Calculated properties

1. Cd2ZnCl6 in C2/m: PET-OMat-S+D3(BJ) (machine-learned potential) (remark: without LO-TO splitting) highest zone-center phonon 234 cm⁻¹